H-covered Si(110) with one adatom bound to each topmost Si, etch step (*Si)(*SiH)2SiI + HI(g) → (*SiH)2SiI2 + *SiH (HI breaking the Si-Si back bond), cell area 1.25 nm² by r2SCAN+rVV10 -> Si-I distance at the transition state (a bond that the reaction forms) 3.23 Å, Si-H distance at the transition state (a bond that the reaction forms) 2.32 Å, iodine–hydrogen separation in the transition state for the bond that breaks 1.92 Å, TS bond distance of the Si–Si bond cleaved in the reaction 2.99 Å, lower bound on the magnitude of the TS imaginary frequency 468 cm⁻¹
an O vacancy with added 2 H near the interface of amorphous HfO2 on amorphous SiO2, 5.5 Å into the amorphous HfO2 from interface 1 by hybrid DFT (HSE06) (remark: one site in one model; a lower structure may be missing; the passivant doesn't stay bonded at the defect; not checked against measurements) -> energy of reaction for passivation, atoms referenced to H2 molecules, Fermi energy at midgap of a-HfO2 (negative = exothermic) -1.41 eV
HfZrO4 (Pc), H interstitial paired with F substituting for O, O site, CN = 1 Hf + 2 Zr, ⟨d⟩ = 2.11 Å, M = 0 μB (q = +2) and 1 μB (q = +1) by HISS (remark: one charge is never the lowest (negative U); the pair isn't bound at some charges; from an extrapolated curve; such values missed their lab check) -> E_rel (q = +1, from the q = +2 geometry) 0.88 eV, mean number of phonons emitted (Huang–Rhys factor) on relaxing in charge state +1 from the charge +2 geometry 17
In2O3 in the amorphous phase, O atom (bonded to 4 In; 2.99 Å from the defect) at an O vacancy (charge 0; the missing O was bonded to 4 In; nearest metals In at 2.0 Å, In at 2.1 Å, In at 2.3 Å, In at 2.8 Å and In at 3.4 Å) by DFT (r2SCAN) (remark: such values missed their lab check; a learned potential made the glass; the structure isn't a minimum in HSE06; it may ionize in a larger cell) -> ¹⁷O quadrupole coupling constant (C_Q) -2.44 MHz, ηQ 0.41
the aqueous oxidation of the In-P bond of In(OH)2(H2O)-PH2 (a cluster model of InP) by H2O2, 1 further explicit water, etchant at 1 mol/L, multistep oxidation by LC-ωPBE-D3(BJ)/SMD//B3LYP-D4 (remark: this method missed its lab check; the change with temperature is unreliable; the metal has fewer neighbors than in many solids, so may react far more easily than its film; the metal may hold too few waters; ωB97M-V's barriers on metals are below measured ones) -> log10 of the Eyring rate constant per bond (s⁻¹) at 80 °C and 1 M etchant -9.2
α-quartz GeO2 (P3121), N substituting for O paired with Al substituting for Ge, most stable configuration of each charge state by DFT (r2SCAN) (remark: depends on the cell's size; not checked against measurements) -> relaxation volume ΔV_rel of the +1 charge state, Fermi energy at the valence band edge -1.1 Å³, relaxation volume ΔV_rel of the +1 charge state, Fermi energy at the conduction band edge 5.6 Å³
GaN, N monovacancy paired with B substituting for Ga, charge +3, Cs symmetry, local vibrational mode: the highest of 9 by DFT (r2SCAN) -> proportion of the vibrational mode's kinetic energy localised on the boron of the defect 0.67, fractional contribution to the mode's kinetic energy from the larger contributor of 2 nitrogen atoms 1.52 Å from the defect's boron 0.14, fraction of the mode's kinetic energy on an N atom 1.52 Å from the defect's B (smaller fraction of 2 such atoms) 0.12, angle of the mode eigenvector to the crystallographic c axis at the defect's boron atom 88 deg
chlorinated m-HfO2(-111) with 9.2 Cl/nm², ligand transfer Cl* + HI → I* + HCl, which hands I to a top Hf atom (originally bonded to 4 O and 3 Cl), 1.31 nm² supercell by RPBE//r2SCAN+rVV10 (remark: not checked against measurements; a far lower form of the product probably exists; includes the strain of a crowded layer; the product has a lower form) -> energy of reaction between the separated reactants and the separated products 1.36 eV, E_des(product) -0.11 eV
Σ9 (221) twin boundary in B20 CoSi by r2SCAN + Landauer transport (remark: this method missed its lab check on pure metals' clean boundaries; sensitive to the cell, as the crystal has few channels; may not be converged) -> spin-up specific resistance 60.8 fΩ m², spin-down RA product 129 fΩ m²
single sodium adatom on a bare InAs(110) surface by transition-state theory on rev-vdW-DF2 with r2SCAN+rVV10's prefactor (remark: the same calculation in r2SCAN+rVV10 missed its lab check on barriers) -> jump rate per path in the next-easiest direction after the easiest at 25 °C 860 s⁻¹, jump rate per path in the next-easiest direction after the easiest at 100 °C 72000 s⁻¹, jump rate per path in the next-easiest direction after the easiest at 250 °C 1.1e+07 s⁻¹, jump rate per path in the next-easiest direction after the easiest at 400 °C 1.8e+08 s⁻¹
amorphous Ga2O3, O atom (bonded to 3 Ga; 3.02 Å from the defect) at an O vacancy holding one H (charge +1; as H on metal; the missing O was bonded to 3 Ga; nearest metals Ga at 1.9 Å, Ga at 2.0 Å, Ga at 2.4 Å, Ga at 2.8 Å and Ga at 3.6 Å) by DFT (r2SCAN) (remark: not checked against measurements; a learned potential made the glass; without the cell's charged background, about 0.2 eV higher per unit of positive charge; with the core hole its sign may differ) -> O 1s BE shift (initial state only) vs. mean O BE of the defect-free film 0.09 eV, initial-state contribution to the O 1s binding energy shift, referenced to the same atom with no defect present 0.18 eV
a-In-Ga-O (cation ratio In:Ga = 1:5), O atom (neighbours Ga at 1.85 Å (which has 4 O), Ga at 1.88 Å (4 O), Ga at 1.97 Å (4 O); 2.48 Å from the defect) at an O vacancy (charge +2; the missing O was bonded to 4 Ga; nearest metals Ga at 2.1 Å, Ga at 2.3 Å, Ga at 2.4 Å, Ga at 2.7 Å and Ga at 3.1 Å), 1 eV broadening, energies calibrated against the measured ZnO peak by LAK with a full core hole on r2SCAN geometries (remark: such values missed their lab check; a learned potential made the glass; includes a lasting rearrangement of the glass) -> X-ray absorption onset E_onset at the O K edge (0.25 Mb criterion) 532.70 eV, O K-edge XAS intensity-weighted average energy (IWAE, 528–548 eV) 538.63 eV, energy of the 1st of 4 peaks in the oxygen K-edge X-ray absorption spectrum 534.4 eV, O K-edge NEXAFS peak energy (2nd peak out of 4) 536.8 eV, E_peak (O K-edge absorption, peak 3 of 4) 541.0 eV, X-ray absorption peak energy Ep (O K edge, 4th of 4 peaks) 546.1 eV